Computed values

r2SCAN predicts that the (107)[010] symmetric tilt grain boundary in C11b MoSi2 (remark: not checked against measurements) has a grain boundary energy of 2.127 J/m² and an excess volume per area of 0.28 Å. r2SCAN predicts that the asymmetric tilt boundary between (-5 9 -4) and (-18 7 11) planes of two fcc Cu grains rotated by 56.4° about [111] (remark: not checked against measurements; a lower structure may exist; sensitive to the k-points; may depend on the cell's size) has a grain boundary energy of 0.85 J/m². RPBE predicts that the Σ41 (443)[1-10] symmetric tilt grain boundary in bcc Mo (remark: the same calculation in r2SCAN missed its lab check) has a grain boundary energy of 1.892 J/m². RPBE predicts that the asymmetric 27.8° grain boundary (2 -8 7)/(-10 4 1) (Σ13) in CsCl-type RuAl (remark: not checked against measurements; a lower structure may exist) has a grain boundary energy of 1.58 J/m².